H-terminated Si0.5Ge0.5(100)-(2×1) with one H per dimer atom, etch step H(g) → H (on the site's neighbour Ge), with the surface's Ge-Ge parted (the first reaction of H• near the Ge-Ge back bond of (*Ge)(*Si)GeH2; once the site has reacted with 1 H2), near the site: one Ge that starts bonded to Si at 2.39, Ge at 2.43, Ge at 2.44 and Ge at 2.45 Å, 1.22 nm² cell
functional: r2SCAN+rVV10
remark: one random arrangement of the alloy
length of the new Ge-H bond in the product: 1.57 Å